| formula | system | functional | remark | result |
|---|---|---|---|---|
| clean Si(100)-p(2×2) with buckled dimers | surface Si atom (bonded to 3 Si, and to N of the adsorbate; 0.4 Å below the adsorbate-free surface's top heavy atom) beside reacted SiH(NMe2)3 (split into C4H13N2Si (on Si) and C2H6N (on Si)), coverage 0.85 per nm² | PBEsol ΔSCF on r2SCAN+rVV10 geometries | its lab check passed, but had no case like this; other products may be lower | silicon 2p3/2 ionisation energy referred to the adsorbate-free surface's vacuum level after calibration against a single measured line 105.03 eV; ΔEB(Si 2p3/2) relative to the substrate line 0.68 eV |
| amorphous SiO₂ with 4.1 OH groups/nm² | Si atom (in C3H9Si; bonded to 3 C, and to O of the surface) of the adsorbed product of the step O-H* + SiMe3Cl → O-SiMe3* + HCl, coverage 0.69 per nm² | HSE06 ΔSCF on r2SCAN+rVV10 geometries | its lab check passed, but had no case like this; one small patch, and a learned potential made the glass; the surface is metastable, as it has a lower form; the product may have lower forms | silicon 2p3/2 ionisation energy referred to the adsorbate-free surface's vacuum level after calibration against a single measured line 106.62 eV; ΔEB(Si 2p3/2) relative to the substrate line -2.29 eV |
| (0001) face of beta-Si₃N₄ bearing 6.0 NH₂ and 6.0 NH species per square nanometre | surface Si atom (bonded to 3 N, and to F of the adsorbate; 1.4 Å below the adsorbate-free surface's top heavy atom) beside reacted XeF2 (split into Xe (with no bond to the surface), F (with no bond to the surface) and F (on Si)), coverage 0.67 per nm² | r2SCAN ΔSCF on r2SCAN+rVV10 geometries | its lab check passed, but had no case like this; other products may be lower | silicon 2p3/2 ionisation energy referred to the adsorbate-free surface's vacuum level after calibration against a single measured line 105.58 eV; ΔEB(Si 2p3/2) relative to the substrate line 0.91 eV; Si 2p3/2 initial-state shift vs. the substrate line 0.63 eV; final-state contribution to the Si 2p3/2 core-level shift relative to the substrate peak 0.28 eV |
| Si-terminated bare CoSi₂(111) surface (outermost trilayer Si-Co-Si) | surface Si atom (bonded to H, 3 Co and 3 Si; level with the adsorbate-free surface's top heavy atom) beside reacted GeH4 (split into GeH2 (on Co and Si) and 2 × H (on Si)), coverage 0.91 per nm² | r2SCAN ΔSCF on r2SCAN+rVV10 geometries | its lab check passed, but had no case like this; other products may be lower | Si 2p3/2 BE (vs. EF, one-point calibration to experiment) 98.97 eV; ΔEB(Si 2p3/2) relative to the substrate line -0.42 eV; Si 2p3/2 initial-state shift vs. the substrate line -0.46 eV; final-state contribution to the Si 2p3/2 core-level shift relative to the substrate peak 0.04 eV |
| pristine (010) facet of Pnma NiSi (smallest lattice constant b) | surface Si atom (bonded to 4 Ni and Si, and to C of the adsorbate; 0.1 Å above the adsorbate-free surface's top heavy atom; one of 2 alike) beside reacted RuCp2 (rearranged), coverage 0.89 per nm² | PBEsol ΔSCF on r2SCAN+rVV10 geometries | its lab check passed, but had no case like this; the thin slab distorts; the surface is metastable, as it has a lower form; other products may be lower | Si 2p3/2 BE (vs. EF, one-point calibration to experiment) 99.49 eV; ΔEB(Si 2p3/2) relative to the substrate line -0.28 eV |